amorphous InGaZnO4, O atom (bonded to 1 In, 1 Ga and 2 Zn; 3.50 Å from the defect) at interstitial H (charge -1; as a hydroxyl; nearest metals Ga at 2.4 Å, Ga at 2.5 Å, Zn at 2.8 Å, Ga at 2.9 Å and Ga at 3.1 Å) by LAK on r2SCAN geometries (remark: such values missed their lab check; a learned potential made the glass; metals trap two of the electrons, and in HSE06 such forms are almost never as stable as charge +1) => ¹⁷O quadrupolar coupling constant C_Q -2.66 MHz